We ran r2SCAN+rVV10 on rhombohedrally stacked 8-layer WS2 with the layer sequence AbA BcB CaC AbA BcB CaC AbA BcB (atomic planes listed from the bottom, A/B/C for anions and a/b/c for cations) (remark: not checked against measurements) and found that its V_5 − V_4 (mean electrostatic potential at each layer's atoms, layers numbered from the bottom) is -55.4 mV, its upward e⁻ transfer (layer 4 → layer 5) is 1.75 ×10¹² cm⁻², its V_6 − V_5 (mean electrostatic potential at each layer's atoms, layers numbered from the bottom) is -55.3 mV, its upward e⁻ transfer (layer 5 → layer 6) is 1.69 ×10¹² cm⁻², its V_7 − V_6 (mean electrostatic potential at each layer's atoms, layers numbered from the bottom) is -55.3 mV and its upward e⁻ transfer (layer 6 → layer 7) is 1.74 ×10¹² cm⁻².